First-principles data

When cubic ZrIrCo4 (space group F-43m) (uniaxial [001] strain of +1%) is calculated with HSE06, the calculated band gap is 0.0 eV.
We ran TASK on B8 BaO (at a pressure of 12 GPa) and found that its calculated band gap is 3.7 eV. In the lab, BaO (Fm-3m) at ambient pressure shows a band gap of 4.2 eV (single crystal).
When trigonal NaLiAgF6 (space group P-31c) is calculated with OFR2, the volume is 13 Å³ per atom.
When La3Ni2S6 (space group I4/mmm) (+2.4% biaxial strain in the (001) plane) is calculated with r2SCAN, the strain normal to the (001) plane is -1.387 %.
We ran PBEsol on monoclinic SrTa2O6 (space group C2/m) (biaxially strained by +1.5% in the (100) plane, cell otherwise fixed) and found that its mean electron effective mass is 1.14 electron masses.
We ran MACE-MPA-0 (machine-learned potential) on tetragonal Ta3Ni4 (space group I4/mmm) and found that its lowest optical phonon at the zone centre (negative if imaginary) is 71.74 cm⁻¹.
When rhombohedral Ba2LaBiO6 (space group R-3) is calculated with MACE-MPA-0+D3(BJ) (machine-learned potential) (remark: doubtful: the cell is unstable against strain in DFT), the elastic constant C44 is 32.24 GPa, the Poisson's ratio (Hill average) is 0.365, the longitudinal speed of sound in a polycrystal is 4.678 km/s, the transverse speed of sound in a polycrystal is 2.160 km/s and the elastic Debye temperature is 280.4 K.
When monoclinic PdSi2 (space group C2/m) is calculated with LAK (remark: doubtful: it includes the strain energy of another functional's geometry), the formation energy is 0.1 eV per atom.
We ran LDA on monoclinic CoFCl (space group P21/m) (↑↓↑↓ spin order) and found that its largest spin moment on one atom is 2.161 μB and its energy relative to the parallel start is 287.1 meV per Co atom.
We ran r2SCAN on rhombohedral Hf2ReMn3 (space group R-3m) and found that its net magnetic moment is 0.7 μB per atom.
When CrB-type NbB (+2.25% biaxial strain parallel to (001)) is calculated with PBEsol+DMFT, the calculated band gap is 0.0 eV. Measurements on unstrained NbB (B_f, Cmcm) find a band gap of 0 eV (a metal, no gap).
We ran PET-OMat-S (machine-learned potential) on SrPtBr6 (space group R-3) and found that its formation energy is -1.1 eV per atom.